Simulation summary

Task: estimate the SevenNet-l3i5 (machine-learned potential) result for SrZrTeO6 [P312].
Answer: lowest Γ-point phonon frequency excluding acoustic modes (imaginary reported as negative) 89.67 cm-1

Task: estimate the EAM (force field) result for TiMo6 [Fmmm].
Answer: lowest Γ-point phonon frequency excluding acoustic modes (imaginary reported as negative) 60.07 cm-1

Q: What does DFT-PBEsol give for NpP (neptunium monophosphide) [P-6m2]?
A: The lowest Γ-point phonon frequency excluding acoustic modes (imaginary reported as negative) is 227.5 cm-1.

Q: What does PET-OMat-S (machine-learned potential) give for Mo2RhCo5 [Amm2]?
A: The lowest Γ-point phonon frequency excluding acoustic modes (imaginary reported as negative) is 118.9 cm-1.

Task: estimate the MACE-MPA-0 (machine-learned potential) result for CeZnCd [P-62m].
Answer: lowest Γ-point phonon frequency excluding acoustic modes (imaginary reported as negative) 64.46 cm-1

Task: estimate the PET-OMat-S (machine-learned potential) result for NiCu6 [R-3m].
Answer: lowest Γ-point phonon frequency excluding acoustic modes (imaginary reported as negative) 109.1 cm-1

Task: estimate the HSE12s result for Rh7Au [Fm-3m].
Answer: lowest Γ-point phonon frequency excluding acoustic modes (imaginary reported as negative) 107.3 cm-1

Q: What does PET-OMat-S (machine-learned potential) give for RuCu6Pd2 [Immm]?
A: The lowest Γ-point phonon frequency excluding acoustic modes (imaginary reported as negative) is 39.60 cm-1.

Task: estimate the PET-OMat-S (machine-learned potential) result for NbNi2 [I4/mmm].
Answer: lowest Γ-point phonon frequency excluding acoustic modes (imaginary reported as negative) 182.1 cm-1

Task: estimate the ADP (force field) result for hcp copper.
Answer: lowest Γ-point phonon frequency excluding acoustic modes (imaginary reported as negative) 112.4 cm-1

Q: What does MACE-MPA-0 (machine-learned potential) give for Co2NiIrAl4 [Pmm2]?
A: The lowest Γ-point phonon frequency excluding acoustic modes (imaginary reported as negative) is 88.70 cm-1.

Q: What does PET-OMat-S (machine-learned potential) give for Ni4CuAgIn6 [P2/m]?
A: The lowest Γ-point phonon frequency excluding acoustic modes (imaginary reported as negative) is 36.61 cm-1.

Q: What does PET-OMAD-S (machine-learned potential) give for In4GaScAs6 [Pmm2]?
A: The lowest Γ-point phonon frequency excluding acoustic modes (imaginary reported as negative) is 32.36 cm-1.

Q: What does MACE-MPA-0 (machine-learned potential) give for CsRbNa4As2 [Pmm2]?
A: The lowest Γ-point phonon frequency excluding acoustic modes (imaginary reported as negative) is 46.90 cm-1.

Q: What does SevenNet-0 (machine-learned potential) give for Rh3PtAl4 [Pmmm] (remark: doubtful: it relaxed to a cell whose proportions differ from the given one's by over 8%)?
A: The lowest Γ-point phonon frequency excluding acoustic modes (imaginary reported as negative) is 61.66 cm-1.

Q: What does SevenNet-0 (machine-learned potential) give for MoMn3Pd12 [P4/mmm]?
A: The lowest Γ-point phonon frequency excluding acoustic modes (imaginary reported as negative) is 44.39 cm-1.